Computed values

Hf2GaN (space group P63/mmc), (10-10) surface, 5.5 Å film by DFT (r2SCAN) -> surface formation energy 2.14 J m-2
monoclinic Pb5SSe2Te2 (space group C2/m, No. 12), (010) slab, film thickness 4.4 Å by WC (remark: doubtful: it includes the strain energy of another functional's geometry) -> surface formation energy 0.32 J m-2
tetragonal tantalum silicide Ta2Si (space group I4/mcm, No. 140), (100) slab, film thickness 12.3 Å by PET-OMAD-S (machine-learned potential) -> surface formation energy 3.24 J m-2
monoclinic intermetallic Ag4Al7 (space group C2/m, No. 12), (100) slab, film thickness 9.1 Å by vdW-DF3-opt1 (remark: doubtful: it includes the strain energy of another functional's geometry) -> surface formation energy 1.05 J m-2